Calculations on Sr4ScRh2O9 (P321) with r2SCAN shifted to the HSE06 gap yield a static index of refraction (electronic only) of 2.27, a high-frequency relative permittivity of 5.17, an optical constant n at 589 nm of 1.96, a long-wavelength Δn of 0.526, a birefringence at 589 nm of 0.362 and a direct absorption onset at α = 1 μm⁻¹ of 1.66 eV.
Calculations on VMoO5 (vanadyl molybdate) (No. 85) with r2SCAN+U+rVV10 shifted to the HSE06 gap yield a direct absorption onset at α = 1 μm⁻¹ of 3.24 eV, a computed absorption threshold measured from the band-gap energy of 0.10 eV, a direct absorption onset at α = 10 μm⁻¹ of 3.64 eV, a direct absorption coefficient at 589 nm of 0.00 per μm and a photovoltaic efficiency limit of a 0.5 μm film from direct optical transitions of 2.5 %.
Calculations on Sn2CoY (No. 63) with r²SCAN yield a magnetic moment of 0.00 μB/atom.
Calculations on Sr2OIF (Cmme) with r2SCAN+rVV10 yield an electric field gradient Vzz at Sr of 9.15 ×10²¹ V/m², an EFG asymmetry parameter η at the Sr site of 0.08, a magnitude of the Sr quadrupole coupling constant of 67.5 MHz, a frequency of the uppermost Sr NQR line of 11.2 MHz, an electric field gradient Vzz at O of 1.63 ×10²¹ V/m² and an EFG asymmetry parameter η at the O site of 0.70.
Calculations on CrCaAs2 (No. 166) with r²SCAN yield a D(EF) of 0.39 per eV per atom.
With r²SCAN, we obtain for Al3RhY2LaSi2 (No. 38) (remark: metallic, and in good metals electrons carry most of the heat) a ratio of bulk to shear moduli (K/G) of 1.46, a longitudinal sound velocity of 5.99 km s⁻¹, a vt of 3.58 km s⁻¹, a Debye sound velocity vD of 3.96 km s⁻¹, a θ_Debye of 433 K and a glass limit of κ_lat of 0.98 W/(m·K).
Calculations on fluorite-type praseodymium dihydride with r²SCAN yield a real part of the relative permittivity at 633 nm of 6.1 and an imaginary part of the dielectric function at 633 nm of 3.1.
Calculations on Cs2KAgF6 (Fm-3m) with r²SCAN yield an electron DOS effective mass of 25 m_0, an effective density of states at the conduction band edge at room temperature of 3.1e+21 cm⁻³, an energy offset of the next same-spin conduction band of 0.00 eV, a hole density-of-states effective mass of 36 m_0, an effective density of states for holes at room temperature of 5.3e+21 cm⁻³ and an energy separation to the next valence band of the same spin of 0.00 eV.
With r²SCAN, we obtain for FeNbAs (No. 62) a shear modulus of 72.0 GPa, an E of 188 GPa, a Poisson coefficient of 0.31, a mass density of 8.44 g cm⁻³, a hydrostatic bulk modulus of 162 GPa and a universal elastic anisotropy (AU) of 0.85.
Calculations on Pt14WNb (No. 123) with r²SCAN yield an unscreened intraband plasma energy of 4.61 eV, a minimum unscreened ħω_p over polarizations of 3.10 eV, a Q_LSP (−ε′/ε″) at 633 nm of 0.47, a total solar absorptance of an opaque surface of 29 %, a VLT (10 nm film) of 12 % and a width of the photon-energy range with hyperbolic dispersion of 0.00 eV.
Calculations on Al4InRhY (No. 123) with r²SCAN yield an electric field gradient Vzz at Al of 4.50 ×10²¹ V/m², an EFG asymmetry parameter η at the Al site of 0.49, a magnitude of the Al quadrupole coupling constant of 15.9 MHz and a frequency of the uppermost Al NQR line of 4.58 MHz.
Calculations on C22H12N2O2S (No. 2) with r2SCAN+rVV10 yield an electron DOS effective mass of 6.3 m_0, an effective density of states at the conduction band edge at room temperature of 4e+20 cm⁻³, an energy distance from the lowest conduction band to the next of 0.15 eV, a hole effective mass of 11 m_0, a hole density-of-states effective mass of 8.5 m_0 and an effective density of states for holes at room temperature of 6.3e+20 cm⁻³.